Experimentally, bulk SiO2 (quartz, P3121) has a band gap of 9.0 eV (approximate).
Task: estimate the DFT-HSE06 result for the (110) face of orthorhombic tridymite (silica) (#20) (13.2 Å film).
Answer: calculated bandgap 3.17 eV

Q: What does HSE06@PBE give for a nanosheet of Ga8Se5Te2S?
A: The calculated bandgap is 2.55 eV.

Q: What does DFT-r2SCAN give for the Cs2PdI6(100) surface (#139) (18.5 Å film)?
A: The calculated bandgap is 0.70 eV.

Task: estimate the DFT-PBEsol result for AlBSb2 (#160).
Answer: calculated bandgap 0.00 eV

Q: What does DFT (LDA) give for the Sr4MgZnN4(100) surface (#65) (8.1 Å film)?
A: The calculated bandgap is 0.21 eV.

Q: What does DFT-HSE06 give for a sheet of WS3 (P4/ncc) (1 layer)?
A: The calculated bandgap is 1.68 eV.

Q: What does AM05 give for CuZr (#166)?
A: The calculated bandgap is 0.00 eV.

Task: estimate the PBE+D3 result for the Mg2AsI(11-20) surface (#160) (8.9 Å film).
Answer: calculated bandgap 1.32 eV

Task: estimate the DFT-HSE06 result for InScTe3 (Cm) (remark: doubtful: the k-points may have missed a band edge, or a crossing of bands).
Answer: calculated bandgap 0.42 eV

Task: estimate the HSE06@PBE result for Rb2KTaO8 (I-42m).
Answer: calculated bandgap 5.56 eV

Task: estimate the HSE06@PBE result for ordered AlSb0.25As0.75 (#215).
Answer: calculated bandgap 1.36 eV

In the lab, Al0.5In0.5P (alloy, F-43m) shows a smallest direct gap of 2.61 eV (film, 6e+17 carriers per cm³, p-type cladding layer in laser structure, photoreflectance).
Task: estimate the HSE06@PBE result for the (010) surface of InAlP2 (Cm) (4.0 Å film).
Answer: calculated bandgap 2.86 eV

In the lab, bulk Al (Fm-3m) shows a band gap of 0 eV (a metal, no gap).
Task: estimate the DFT-PBE result for the aluminum(111) surface (#225) (11.6 Å film).
Answer: calculated bandgap 0.00 eV

In the lab, bulk PbSnS2 (Pnma) shows an optical gap of 1.05 eV.
Q: What does DFT-r2SCAN give for the (010) surface of PbSnS2 (Amm2) (4.1 Å film)?
A: The calculated bandgap is 1.72 eV.

Q: What does DFT-PBE give for a (001) film of TaC (about 13 Å thick, with Zr for the outermost Ta)?
A: The calculated bandgap is 0.00 eV.

Q: What does DFT-PBEsol give for the MnP-type palladium monogermanide(001) surface (#62) (12.4 Å film)?
A: The calculated bandgap is 0.00 eV.